Bi₂Pd₂Sr (C2/m) by HSE06 hybrid DFT -> calculated fundamental gap including spin–orbit effects 0.00 eV; vs observed: Bi2Pd2Sr (CaBe2Ge2 type, P4/nmm): band gap = 0 eV (a metal, no gap)
CH₇NO (Pbca) by r2SCAN+rVV10 -> electric field gradient (EFG) Vzz at nitrogen nuclei -6.53 ×10²¹ V/m², EFG asymmetry parameter η at the N site 0.01, magnitude of e²qQ/h at the N site 3.23 MHz, highest-frequency N NQR line 2.43 MHz
(NH4)2Se2 (Amm2) by r2SCAN+rVV10 -> mean atomic volume 12 Å³/atom
Sn₂PdLa₂ (C2/m) by r2SCAN meta-GGA -> calculated electronic band gap 0.0 eV